crystal, symmetry, case, method, remark, result
amorphous In-Ga mixed oxide with a molar In-to-Ga ratio of 1:1, -, "Ga atom (bonded to 4 O at 1.85 to 1.89 Å) (the higher in coupling of 2 such), defect-free, quenched sample 5", LAK on r2SCAN geometries, such values missed their lab check; a learned potential made the glass, quadrupole coupling C_Q of ⁷¹Ga 22.8 MHz
amorphous Ga-Zn oxide (Ga:Zn = 2:1), -, "Zn atom (bonded to 4 O at 1.90 to 2.09 Å), defect-free, quenched sample 4", r2SCAN with semicore states, such values missed their lab check; a learned potential made the glass, quadrupole coupling C_Q of ⁶⁷Zn -21.5 MHz
theta-Al2O3, C2/m, "Ga on Al's site next to Si on Al's site, charge 0, spin 1/2, on the Al site with 4 O at a mean 1.77 Å and the Al site with 4 O at a mean 1.77 Å, about C1 symmetry, nucleus: Al with 6 O at 1.80 to 2.02 Å, 3.28 Å from the atom with the most spin", DD-PBE0 on HSE06 geometries, this charge is never the stable one; the isotropic part lacks core polarization, isotropic ²⁷Al hyperfine coupling a 67.6 MHz; axial ²⁷Al hyperfine coupling b (A∥ = a + 2b) 3.63 MHz
nitrided 4H-SiC(11-20)/SiO2 stack, -, O atom (bonded to 2 Si at 1.59 to 1.74 Å with an angle of 128°; 2.2 Å from the defect's centre; 4.0 Å into the amorphous SiO2 from the interface) at interstitial H (charge -1; 3.5 Å into the amorphous SiO2 from the interface) in a stack, r2SCAN ΔSCF on HSE06 geometries, atoms' shifts narrowly missed their lab check; one small model of the interface, core-level O 1s binding-energy shift (relative to the mean line inside the amorphous SiO2 without the defect) -2.32 eV
MnP-type NiSi (011) twin boundary with Mn in place of Si, -, 3.01 solute atoms per nm², PBEsol + Landauer transport, the same calculation in r2SCAN missed its lab check on pure metals' clean boundaries; the solute hardly binds there; the solute's site lies off the boundary plane; the solute changed the boundary's structure; what a magnetic solute adds depends strongly on the functional; may not be converged, specific resistance of one spin channel alone (spin up) 4.90 fΩ m²; specific resistance of one spin channel alone (spin down) 4.12 fΩ m²
cubic yttrium oxide, -, "V_O-Ca_Y complex, charge -1, on the Y site with 6 O at 2.28 Å, atom: Ca with 5 O at 2.33 to 2.37 Å, part of the defect", r2SCAN ΔSCF, "such values missed their lab check, which had only other elements", core-level Ca 2p binding-energy shift (relative to Ca on Y's site at charge -1) -0.47 eV; initial-state part of the Ca 2p shift (relative to Ca on Y's site at charge -1) 0.09 eV; final-state (screening) part of the Ca 2p shift (relative to Ca on Y's site at charge -1) -0.56 eV
bixbyite In2O3, Ia-3, "Ir on In's site, on the In site with 6 O neighbours at a mean 2.18 Å, net spin 3 μB at charge +3 and 2 μB at charge +2", HISS, -, mass-weighted displacement ΔQ between the charge states (+3/+2) 1.91 amu^½ Å; largest displacement of an atom between the charge states (+3/+2) 0.12 Å
clean monoclinic HfO2(-111) surface, -, "band of the Hf-O stretch of O bonded to Hf and Mo (mixed with the Mo-O stretch of O bonded to three Hf and Mo; Hf-O stretch of O bonded to two Hf and Mo; one mode per cell) at the reacting site after the step MoO2Cl2 → MoO2Cl* + Cl*, 1.3 nm² cell", rev-vdW-DF2, not checked against measurements; the product may have lower forms, "infrared intensity (per cell, field normal to the surface) 27 km/mol"
BPSG oxide with atomic ratios B/Si = 3/14 and P/Si = 2/14 (simulation cell Si28B6P4O75), -, "reaction B-O + H2S → B-SH + H-O of one molecule with one B-O bond, at one 1.37 Å bond picked for a low transition state, with the attacked B bonded to 3 O, and the leaving O to 1 B and 1 Si at an angle of 127° to the bond, with the molecule beside it, before it reacts", r2SCAN+rVV10, the glass is a bond-switching model, distance from the attacked B to the leaving O 1.38 Å; distance from the attacked B to the molecule's S 2.96 Å; distance from the molecule's S to the transferred H 1.34 Å; distance from the leaving O to the transferred H 2.98 Å
Cl on O's site in amorphous InGaZnO4 (cooled at 270 K/ps), -, "at an O site originally bonded to Ga at 1.82 Å, Ga at 1.84 Å, In at 2.31 Å, Fermi level at the conduction band minimum, against ½Cl2 and ½O2", r²SCAN, a learned potential made the glass; not checked against measurements; one site in one model; may include the glass's own relaxation; includes a lasting rearrangement of the glass, formation energy (charge +1) 2.04 eV
H-terminated Ge(100)-(2×1) (one H per dimer atom), -, "C atom (in C6H14N; bonded to 3 H and C; one of 4 alike) of the adsorbed product of the step Ge-H* + SiH3(NiPr2) → Ge-NiPr2* + SiH4, coverage 0.78 per nm²", r2SCAN ΔSCF on r2SCAN+rVV10 geometries, the product may have lower forms, "core-level C 1s binding energy (from the vacuum level of the adsorbate-free surface, calibrated to one measured line) 289.07 eV"
unsupported (101) nanosheet comprising 6 cationic layers of orthorhombic Pca21-ZrO2, -, "polar axis c, with 3 H2O taken up on each face and 1 × (H⁺ taken off on the positive face and H⁺ added on the negative face) per 37 Å² cell", one-shot HSE06 on r2SCAN+rVV10 orbitals and geometries, not checked against measurements; sensitive to the arrangement of H; the k-mesh can miss a band edge, "electron affinity (from the bulk band edge, polarization's positive face) 0.59 eV; electron affinity (from the bulk band edge, polarization's negative face) 0.92 eV"
cobalt disilicide, "Fm-3m, no. 225", "(111) cleavage with Al replacing Co atoms at the fracture plane, fluorite-type structure, 2.05 Al per nm² or 1 per 4 primitive cells of the plane, neutral cell, cut between atomic planes 1.53 Å apart, with Si outermost on both sides", r²SCAN, -, "rigid separation energy (rigidly separated, far apart) 3.259 J/m²"
amorphous ZrF4, -, "reaction ZrH3* + F* → Zr vacancy + ZrH3F(g) at a top Zr atom (originally bonded to 6 F), 1.39 nm² cell", HSE06-D3(BJ)//r2SCAN+rVV10, not checked against measurements; one site of one small amorphous model, desorption energy of the etch product 3.93 eV
4H-SiC, P63mc, "Mg on Si's site next to interstitial O, 4H polytype, charge -1, spin 1/2, on the quasi-cubic site of Si, about Cs symmetry, nucleus: Si with 1 O at 1.63 Å and 3 C at 1.84 to 1.85 Å, 2.63 Å from the atom with the most spin", HSE, -, net spin on the atom (in its Voronoi cell) 0.015 electrons; net s spin on the atom (in its PAW sphere) 0.006 electrons; net p spin on the atom (in its PAW sphere) 0.010 electrons; net d spin on the atom (in its PAW sphere) 0.003 electrons
gas-phase dissociative electron attachment e⁻ + SiEt(NMe2)2 → SiEt(NMe2)⁻ + NMe2, -, -, CCSD(T)//ωB97X-D3(BJ), not checked against measurements, thermochemical threshold energy at 0 K 2.34 eV
"amorphous mixed oxide of indium, gallium and zinc in the atomic proportions 2:3:1", -, "O atom (bonded to 1 In, 1 Ga and 1 Zn; 2.86 Å from the defect) at an O vacancy holding one H (charge -1; as H on metal; the missing O was bonded to 2 In, 1 Ga and 1 Zn; nearest metals In at 2.1 Å, Zn at 2.1 Å, Ga at 2.3 Å, In at 2.9 Å and Ga at 3.4 Å)", LAK on r2SCAN geometries, "such values missed their lab check; a learned potential made the glass; it may ionize in a larger cell; metals trap two of the electrons, and in HSE06 such forms are almost never as stable as charge +1", quadrupole coupling C_Q of ¹⁷O 3.79 MHz
"AlN(10-10), with one NH2 on each top Al and one H on each top N", -, "surface N atom (bonded to 2 H and Al, and to Si of the adsorbate; donating an H bond to N; 0.2 Å above the adsorbate-free surface's top heavy atom; one of 2 alike) beside intact adsorbed SiH2Cl2, coverage 1.08 per nm²", PBEsol ΔSCF on r2SCAN+rVV10 geometries, "its lab check passed, but had no case like this; partly dissociated, with a bond stretched by over 18%", "core-level N 1s binding energy (from the vacuum level of the adsorbate-free surface, calibrated to one measured line) 402.94 eV; core-level N 1s binding-energy shift (relative to the substrate's own line) 2.00 eV"
monoclinic gallium oxide, -, "N_O-Li_Ga complex, charge +1, spin 1, on the Ga site with 4 O at a mean 1.84 Å and the O site with 3 Ga at a mean 1.91 Å, about C1 symmetry, nucleus: N with 1 O at 1.27 Å, 1 Ga at 2.20 Å and 1 Li at 2.36 Å, part of the defect and with the most spin", PBEsol on HSE06 geometries, -, isotropic ¹⁴N hyperfine coupling a 21.4 MHz; axial ¹⁴N hyperfine coupling b (A∥ = a + 2b) -18.0 MHz; quadrupole coupling eQVzz/h of ¹⁴N 2.22 MHz; net spin on the atom (in its Voronoi cell) 1.297 electrons
near-interface C_O plus H in an a-SiO2/a-InGaZnO4 stack, -, 2.5 Å into the amorphous InGaZnO4 from interface 2, HSE, one site in one model; its depth differs with its charge, net spin moment (charge state +1) 0.00 μB
a free-standing (001) film of 6 cation layers cut from monoclinic (P21/c) ZrO2, -, "2×1 cell, bare, doped with 1 Ca for Zr and 1 O vacancy per 54 Å² cell, dopants in the middle layers", r2SCAN+rVV10, not checked against measurements; the doped film is only metastable, mean effective coordination number of Ca 5.8; mean bond length of Ca 2.313 Å; mean Bader charge of Ca 1.59 e; shortest distance from Ca to O vacancy 2.55 Å; mean change in the bond vectors far from the dopants 0.11 Å
clean Ni(111), -, "surface Ni atom (bonded to H and 9 Ni, and to N of the adsorbate; 0.2 Å above the adsorbate-free surface's top heavy atom) beside the adsorbed product of the step NH3 → NH2* + H* (NH3 dissociates at a bond to H), coverage 1.20 per nm²", RPBE ΔSCF on r2SCAN+rVV10 geometries, "its calibration, in a metal, may not carry over; the product may have lower forms; about the mean of a spin-split line", "core-level Ni 2p3/2 binding energy (from the Fermi level, calibrated to one measured line) 852.22 eV"
surface step Ti(C6H6)(ads) → Ti(ads) + C6H6(ads) on Ti5Si3(0001) with mixed Si/Ti termination, -, -, rev-vdW-DF2, -, Ti-C distance in the transition state (breaking bond) 3.10 Å; magnitude of the transition state's imaginary frequency (rigid slab) 88 cm-1; zero-point correction to the forward barrier 0.01 eV
clean GaP(110), -, "reaction Bi(CH3)3(g) → Bi(CH3)2* + CH3* (dissociative adsorption; Bi(CH3)2 goes to the P atom and CH3 to the Ga atom) at two bonded surface atoms (bare Ga and bare P), 1.25 nm² cell", r2SCAN+rVV10, -, zero-point correction to the activation barrier (from the adsorbed state) -0.04 eV; zero-point correction to the transition-state energy (relative to the separated reactants) -0.02 eV; zero-point correction to the adsorption energy before reaction 0.03 eV; zero-point correction to the reaction energy (from the separated reactants to the product) 0.03 eV